Computed values

DFT (LDA) run on AuCu2Ir6Ta3 [No. 71] (remark: doubtful: it includes the strain energy of another functional's geometry) finished: TaIr2Cu–TaIr2Au mixing energy (I4/mmm endmembers as reference) = 2.512 meV atom⁻¹